We ran optB88-vdW on HfSnP2I2 (Pm) (-2% biaxial strain in the (100) plane) and found that its electronic density of states near the Fermi level (within about 0.2 eV) is 0.368 states/eV per atom, its energy difference ΔE with respect to the unstrained lattice is 5.422 meV atom⁻¹ and its average in-plane normal stress (+ tensile, − compressive) is -1.377 GPa.